| Compound | Case | Functional | Remark | Result |
|---|---|---|---|---|
| hydroxylated α-cristobalite SiO2(101) with 4.9 single silanols per nm² | reaction O-Hf(OMe)3* + H → O-Hf(OMe)2* + MeOH (ligand's removal by a hydrogen atom; following O-H* + Hf(OMe)4 → O-Hf(OMe)3* + MeOH; the grafted Hf is bonded to one O and one OH of the surface), 1.63 nm² surface cell | r²SCAN+rVV10 | - | difference in zero-point energy between the transition state and the adsorbed state 0.02 eV; ΔZPE of the transition state relative to the separated reactants 0.10 eV; ZPE contribution to the adsorption energy of the precursor state before reaction 0.08 eV; ZPE correction to the reaction energy, separated reactants → separated products 0.24 eV |
| hydrogen-passivated silicon (001) surface with 2×1 periodicity | reaction GaCl3(g) + H* → GaCl2* + HCl(g) (exchange with a surface group; the two bonds swap partners) at a surface Ge atom next to Si, 2.36 nm² surface cell | r²SCAN+rVV10 | - | difference in zero-point energy between the transition state and the adsorbed state -0.09 eV; ΔZPE of the transition state relative to the separated reactants -0.08 eV; ZPE contribution to the adsorption energy of the precursor state before reaction 0.01 eV; ZPE correction to the reaction energy, separated reactants → separated products -0.04 eV |
| H-passivated 4H-SiC(000-1) surface with bilayer steps | reaction SiH3(g) + H* → SiH4(g) (abstraction by a radical) at a surface Si atom at a step's edge, 2.62 nm² surface cell | r²SCAN+rVV10 | - | difference in zero-point energy between the transition state and the adsorbed state -0.09 eV; ΔZPE of the transition state relative to the separated reactants -0.08 eV; ZPE contribution to the adsorption energy of the precursor state before reaction 0.01 eV; ZPE correction to the reaction energy, separated reactants → separated products 0.03 eV |
| Ge(001)-(2×1) with all other surface sites capped by H | reaction C2H4(g) → C2H4* (addition to dangling bonds; one C atom bonds to each site) at the two atoms of one dimer (bare Ge and bare Ge), 2.56 nm² surface cell | r²SCAN+rVV10 | - | difference in zero-point energy between the transition state and the adsorbed state -0.02 eV; ΔZPE of the transition state relative to the separated reactants 0.04 eV; ZPE contribution to the adsorption energy of the precursor state before reaction 0.06 eV; change in the product's energy relative to the separated reactants on including ZPE 0.09 eV |
| Si(100)-(2×1), with one H on each dimer atom | etch step H2O2(g) → H2O (near the surface, with no covalent bond to it) + O (on a further Si and a further Si), with the surface's Si-Si parted (the first reaction of H2O2 near the Si-Ge back bond of (*Ge)2(*GeH)SiH; Ge in place of three of the site's Si neighbours), 1.18 nm² cell | r²SCAN+rVV10 | - | ZPVE correction to the activation barrier from the adsorbed state -0.07 eV; zero-point correction to the apparent activation barrier, measured from the separated reactants -0.03 eV; zero-point energy contribution to the adsorption energy prior to reaction 0.03 eV; zero-point correction to ΔEr, infinitely separated reactants to product 0.03 eV |
| sixfold-coordinated site on the α-AlF3 (01-12) surface | ligand transfer F* + SiCl3(CH3) → Cl* + SiFCl2(CH3), which hands Cl to a top Al atom (originally bonded to 6 F), 1.92 nm² surface cell | r²SCAN+rVV10 | the saddle may be that of another motion | ZPVE correction to the activation barrier from the adsorbed state -0.02 eV; zero-point correction to the apparent activation barrier, measured from the separated reactants 0.01 eV |